DFT results

HSE06+D3 predicts that Ga3AsP2 (space group Cmc21) has a formation energy of -0.46 eV per atom. r2SCAN meta-GGA predicts that BaMg3ZnTe5 (space group P2_13, no. 198) has a magnetic moment of 0.00 μB per atom. r2SCAN+rVV10 gives Cs2MgHg2S4 (space group Ibam, no. 72) a magnetic moment of 0.00 μB per atom. r2SCAN meta-GGA predicts that ScGe2 (space group Cmcm, no. 63) (face: (0 1 0)) (remark: with most of the surface rearranged) has a mean surface energy of the equilibrium shape of 1.04 J/m², a share of the equilibrium shape on its main form of face of 47 %, a flatness of the equilibrium shape of 1.02, an elongation of the equilibrium shape of 1.13, a sphericity of the equilibrium shape of 0.94 and a formation energy of a 5 nm particle of -0.423 eV per atom.